We ran v2-sregTM on dinickel germanide (P6_3/mmc) (uniaxially strained by +0.8% along [11-20]) and found that its D(E) averaged from about 0.2 eV below to about 0.2 eV above E_F is 0.605 states/eV per atom. When Hf2Sn (I4/mmm) (+1.5% biaxial strain in the (001) plane) is calculated with r2SCAN+SOC (remark: doubtful: the average over energy may be far from the value at the Fermi level itself, and can even change the other way), the D(E) averaged from about 0.2 eV below to about 0.2 eV above E_F is 0.489 states/eV per atom. When TiVCSi (P-3m1) is calculated with HSE06, the min. optical phonon freq. at Γ (imag. as negative) is 134.3 cm^-1. We ran OFR2 on CdNi3O4 (Pm-3n) and found that its volume is 10 A^3/atom.